Calculated properties

low-density amorphous structure of InGaZnO₄ at 5.53 grams per cubic centimetre, O atom (bonded to 3 In and 1 Zn; 2.57 Å from the defect) at an O vacancy holding two H (charge 0; as two H on metals; the missing O was bonded to 4 In; nearest metals In at 2.1 Å, In at 2.3 Å, In at 2.3 Å, In at 2.5 Å and Zn at 3.5 Å); r²SCAN (remark: such values missed their lab check; a learned potential made the glass; the structure isn't a minimum in HSE06); C_Q(¹⁷O) 3.15 MHz; EFG tensor asymmetry 0.47